Computed values

| Crystal | Symmetry | Case | Method | Result |
|---|---|---|---|---|
| Nb6CuGa | Pm-3 | - | r2SCAN meta-GGA | EFG tensor eigenvalue V_zz for Nb 13.2 ×10²¹ V/m²; EFG asymmetry parameter η at the Nb site 0.16; magnitude of e²qQ/h at the Nb site 102 MHz; highest-frequency Nb NQR line 17.0 MHz; EFG tensor eigenvalue V_zz for Cu 0.00 ×10²¹ V/m²; EFG tensor eigenvalue V_zz for Ga 0.00 ×10²¹ V/m² |
| ZnTiF6 (zinc fluorotitanate) | R-3 | - | r2SCAN meta-GGA | conduction-band effective mass parallel to the ab plane 18 m_0 |
| barium zinc silicide (BaZnSi) | Pmmm | - | r2SCAN meta-GGA | shortest Si–Si distance 2.43 angstrom; NN Zn–Si separation 2.48 angstrom; NN Ba–Zn separation 3.49 angstrom |
| ytterbium ruthenium iridium germanide (YbRuIrGe2) | I-4m2 | Mössbauer signal from 99Ru nuclei | r2SCAN meta-GGA | Ru isomer shift relative to Ru metal -0.51 mm/s; quadrupole coupling eQV_zz at the Ru site 0.08 mm/s; EFG tensor eigenvalue V_zz for Ru 1.09 ×10²¹ V/m²; EFG asymmetry parameter η at the Ru site 0.00 |
| BiGeF5 | P1 | - | r2SCAN meta-GGA | ΔE(VB1–VB2) 0.13 eV |
| intermetallic Mg2RhPt5 | Pbam | - | r2SCAN meta-GGA | worst-axis ρ_0λ 8.27 ×10⁻¹⁶ Ω m² |
| InGaSeS2 | Cmc21 | - | r²SCAN+rVV10 | second-order elastic constant C11 106 GPa; second-order elastic constant C12 19.8 GPa; second-order elastic constant C13 30.6 GPa; second-order elastic constant C22 38.7 GPa; second-order elastic constant C23 13.4 GPa; second-order elastic constant C33 125 GPa |
| intermetallic PuNiGa | P-62m | - | r2SCAN meta-GGA | largest spin magnetic moment in an atom-centered sphere 4.67 Bohr magnetons |
| Cs2NaErBr6 | Fm-3m | - | r²SCAN+rVV10 | cell volume per atom 34.8 Å3/atom |
| Tl2Ag2PuSe4 | C2/m | - | r²SCAN+rVV10 | average QTAIM charge of Tl 0.57 e; average QTAIM charge of Ag 0.23 e; average QTAIM charge of Pu 1.77 e; average QTAIM charge of Se -0.85 e |
| neodymium rhodium germanide (NdRhGe2) | Cmcm | - | r2SCAN meta-GGA | E_form -0.90 eV atom⁻¹ |
| intermetallic SrIn2SnBi2 | Pmc21 | - | r²SCAN+rVV10 | Bader volume averaged over Sr sites 21.5 Å3; Bader volume averaged over In sites 30.5 Å3; Bader volume averaged over Sn sites 33.9 Å3; Bader volume averaged over Bi sites 39.0 Å3 |